Calculated properties

Compound & Symmetry & Case & Method & Result \\
\hline
Sc2Te3 (scandium(III) telluride) & P21/m & (010) facet, slab thickness = 8.1 Å & DFT (PBEsol) & surface energy per unit area 0.62 J m-2 \\
HfO4Sn & I-4m2 & neutral hafnium vacancy, calculated in a cell of 30 atoms & SCAN & total spin magnetic moment of the cell 4 μ_B; largest local spin magnetic moment μ_spin 0.688 μ_B \\